{"compound": "amorphous Ga-Zn-O with Ga:Zn = 1:5", "system": "Zn atom (neighbours O at 1.94, 2.03, 2.05 and 2.18 Å; nearest metal Zn at 2.94 Å; 5.17 Å from the defect) at an O vacancy holding one H (charge 0; as H on metal; the missing O was bonded to 2 Ga and 1 Zn; nearest metals Ga at 1.8 Å, Ga at 1.8 Å, Zn at 1.9 Å, Zn at 3.3 Å and Zn at 3.4 Å)", "method": "HSE06 on r²SCAN geometries", "remark": "not checked against measurements; a learned potential made the glass; it may ionize in a larger cell; the isotropic part lacks core polarization; this form is never the stable one in HSE06", "A_iso(⁶⁷Zn) [MHz]": 9.7, "zinc-67 principal hyperfine parameter A of smallest magnitude [MHz]": 9.0, "principal ⁶⁷Zn HFCC (middle in magnitude) [MHz]": 9.1, "largest-magnitude principal component of the zinc-67 hyperfine interaction [MHz]": 10.8}
{"compound": "a-InGaZnO (In:Ga:Zn = 1:3:6)", "system": "Zn atom (neighbours O at 1.92, 1.95, 2.15 and 2.37 Å; nearest metal In at 2.81 Å; 1.94 Å from the defect) at an O vacancy with one H 2.8 Å away (charge 0; as H on metal; the missing O was bonded to 2 In, 1 Ga and 1 Zn; the metals nearest to the vacant site are In at 1.2 Å, Zn at 1.9 Å, Ga at 2.5 Å, In at 3.2 Å and Zn at 3.4 Å)", "method": "LAK on r²SCAN geometries", "remark": "not checked against measurements; a learned potential made the glass; it may ionize in a larger cell; the isotropic part lacks core polarization; this form is never the stable one in HSE06", "A_iso(⁶⁷Zn) [MHz]": 125, "zinc-67 principal hyperfine parameter A of smallest magnitude [MHz]": 117, "principal ⁶⁷Zn HFCC (middle in magnitude) [MHz]": 121, "largest-magnitude principal component of the zinc-67 hyperfine interaction [MHz]": 137}
{"compound": "amorphous Ga-Zn-O with Ga:Zn = 1:1", "system": "Zn atom (neighbours O at 1.93, 1.98, 2.05 and 2.12 Å; nearest metal Zn at 2.60 Å; 4.77 Å from the defect) at an O vacancy holding one H (charge 0; as H on metal; the missing O was bonded to 1 Ga and 2 Zn; nearest metals Ga at 1.7 Å, Zn at 2.0 Å, Zn at 2.1 Å, Ga at 2.9 Å and Zn at 3.3 Å)", "method": "r²SCAN", "remark": "not checked against measurements; a learned potential made the glass; it may ionize in a larger cell; the isotropic part lacks core polarization; this form is never the stable one in HSE06", "A_iso(⁶⁷Zn) [MHz]": 23.7, "zinc-67 principal hyperfine parameter A of smallest magnitude [MHz]": 23.3, "principal ⁶⁷Zn HFCC (middle in magnitude) [MHz]": 23.5, "largest-magnitude principal component of the zinc-67 hyperfine interaction [MHz]": 24.3}
{"compound": "amorphous Ga-Zn oxide (Ga:Zn = 2:1)", "system": "Zn atom (neighbours O at 1.90, 2.00, 2.02 and 2.09 Å; nearest metal Zn at 2.80 Å; 4.15 Å from the defect) at an O vacancy holding two H (charge +1; as H2; the missing O was bonded to 2 Ga and 2 Zn; nearest metals Ga at 2.2 Å, Ga at 2.3 Å, Zn at 2.3 Å, Zn at 2.4 Å and Zn at 3.4 Å)", "method": "HSE06 on r²SCAN geometries", "remark": "not checked against measurements; a learned potential made the glass; the isotropic part lacks core polarization; this form is never the stable one in HSE06", "A_iso(⁶⁷Zn) [MHz]": 8.8, "zinc-67 principal hyperfine parameter A of smallest magnitude [MHz]": 8.5, "principal ⁶⁷Zn HFCC (middle in magnitude) [MHz]": 8.6, "largest-magnitude principal component of the zinc-67 hyperfine interaction [MHz]": 9.4}